{"compound": "P6_3mc ZnO with a substitutional Nb_Zn concentration of 8.8×10²⁰ cm⁻³ (2.08% of Zn sites)", "system": "periodic array of neutral dopants, at the undoped r2SCAN lattice, site symmetry m, no spin-orbit coupling", "method": "r²SCAN", "remark": "the same calculation in HSE06 missed its lab check; another form is close in energy, and other methods may prefer it", "calculated energy gap change of the dopant-free host with an equal number of excess electrons in a homogeneous neutralizing background [eV]": -0.037, "shift of the absorption edge to higher energy in the dopant-free host with the same number of extra electrons in jellium [eV]": 1.621, "optical effective mass of the undoped host with the same number of electrons added in a jellium background [mₑ]": 0.522, "unscreened Drude plasma energy with the dopants replaced by jellium at the same free-electron density [eV]": 2.16}
{"compound": "R3m InGaZnO₄ with 25% of the In atoms replaced by Ge (3.1×10²¹ cm⁻³)", "system": "crystal with Ga and Zn in separate layers, periodic array of neutral dopants, at the undoped r2SCAN lattice, no spin-orbit coupling", "method": "HSE06 on r2SCAN geometries", "remark": "this method missed its lab check", "calculated energy gap change of the dopant-free host with an equal number of excess electrons in a homogeneous neutralizing background [eV]": -0.244, "shift of the absorption edge to higher energy in the dopant-free host with the same number of extra electrons in jellium [eV]": 1.878, "optical effective mass of the undoped host with the same number of electrons added in a jellium background [mₑ]": 0.610, "unscreened Drude plasma energy with the dopants replaced by jellium at the same free-electron density [eV]": 2.63}
{"compound": "InGaZnO₄ (space group R3m) with 6.25% Si substitution on the Ga sublattice (7.7×10²⁰ cm⁻³)", "system": "crystal with Ga and Zn in separate layers, periodic array of neutral dopants, at the undoped r2SCAN lattice, no spin-orbit coupling", "method": "r²SCAN", "remark": "the same calculation in HSE06 missed its lab check", "calculated energy gap change of the dopant-free host with an equal number of excess electrons in a homogeneous neutralizing background [eV]": -0.001, "shift of the absorption edge to higher energy in the dopant-free host with the same number of extra electrons in jellium [eV]": 1.007, "optical effective mass of the undoped host with the same number of electrons added in a jellium background [mₑ]": 0.390, "unscreened Drude plasma energy with the dopants replaced by jellium at the same free-electron density [eV]": 1.65}
{"compound": "InGaZnO₄ (space group R3m) with 6.25% Si substitution on the In sublattice (7.7×10²⁰ cm⁻³)", "system": "crystal with Ga and Zn in separate layers, periodic array of neutral dopants, at the undoped r2SCAN lattice, no spin-orbit coupling", "method": "TASK on r2SCAN geometries", "remark": "the same calculation in HSE06 missed its lab check", "calculated energy gap change of the dopant-free host with an equal number of excess electrons in a homogeneous neutralizing background [eV]": -0.023, "shift of the absorption edge to higher energy in the dopant-free host with the same number of extra electrons in jellium [eV]": 0.906, "optical effective mass of the undoped host with the same number of electrons added in a jellium background [mₑ]": 0.399, "unscreened Drude plasma energy with the dopants replaced by jellium at the same free-electron density [eV]": 1.63}
{"compound": "P6_3mc ZnO with a substitutional Ge_Zn concentration of 8.8×10²⁰ cm⁻³ (2.08% of Zn sites)", "system": "periodic array of neutral dopants, at the undoped r2SCAN lattice, no spin-orbit coupling", "method": "LAK on r2SCAN geometries", "remark": "the same calculation in HSE06 missed its lab check", "calculated energy gap change of the dopant-free host with an equal number of excess electrons in a homogeneous neutralizing background [eV]": -0.015, "shift of the absorption edge to higher energy in the dopant-free host with the same number of extra electrons in jellium [eV]": 1.605, "optical effective mass of the undoped host with the same number of electrons added in a jellium background [mₑ]": 0.519, "unscreened Drude plasma energy with the dopants replaced by jellium at the same free-electron density [eV]": 2.16}
{"compound": "2H-stacked WS₂ (P63/mmc) in which vanadium substitutes for 4.17% of the tungsten atoms (impurity density 7.7×10²⁰ cm⁻³)", "system": "bulk layered crystal, periodic array of neutral dopants, at the undoped r2SCAN+rVV10 lattice, no spin-orbit coupling", "method": "HSE06 on r2SCAN+rVV10 geometries", "remark": "this method missed its lab check", "calculated band gap change of the undoped host at the same hole concentration in a jellium background [eV]": -0.039, "m*h,opt of the undoped host at matched carrier density with jellium compensation [mₑ]": 0.720, "unscreened intraband plasma energy ħω_p of the undoped host cell charged with an equal number of holes in jellium [eV]": 1.21}
{"compound": "3C-SiC (F-43m) with As on 6.25% of the Si sites (3.0×10²¹ cm⁻³)", "system": "periodic array of neutral dopants, at the undoped r2SCAN lattice, no spin-orbit coupling", "method": "HSE06 on r2SCAN geometries", "remark": "this method missed its lab check", "calculated energy gap change of the dopant-free host with an equal number of excess electrons in a homogeneous neutralizing background [eV]": -0.108, "optical effective mass of the undoped host with the same number of electrons added in a jellium background [mₑ]": 0.392, "unscreened Drude plasma energy with the dopants replaced by jellium at the same free-electron density [eV]": 3.26}
{"compound": "hexagonal ZnO (P63mc) with Sc substituting for 2.78% of the Zn atoms (1.2×10²¹ cm⁻³)", "system": "periodic array of neutral dopants, at the undoped r2SCAN lattice, no spin-orbit coupling", "method": "LAK on r2SCAN geometries", "remark": "the same calculation in HSE06 missed its lab check", "calculated energy gap change of the dopant-free host with an equal number of excess electrons in a homogeneous neutralizing background [eV]": -0.009, "shift of the absorption edge to higher energy in the dopant-free host with the same number of extra electrons in jellium [eV]": 1.313, "optical effective mass of the undoped host with the same number of electrons added in a jellium background [mₑ]": 0.469, "unscreened Drude plasma energy with the dopants replaced by jellium at the same free-electron density [eV]": 1.86}